First-principles data

crystal  system  theory  remark  ¹⁷O quadrupolar coupling constant C_Q [MHz]
amorphous InGaZnO4  O atom (bonded to 1 In, 1 Ga and 1 Zn at 1.81 to 2.08 Å), non-defective cell, melt-quench realization 6  LAK on r²SCAN geometries  such values missed their lab check; a learned potential made the glass  -2.99